rev-vdW-DF2 run on Mo3HfS8 in P-6m2 finished: ΔHf = -1.10 eV per atom